First-principles data

With DFT-PBEsol, we obtain for tetragonal Si3V [I4/mmm, #139] a lowest optical phonon at the zone centre (negative if imaginary) of 99.67 cm⁻¹.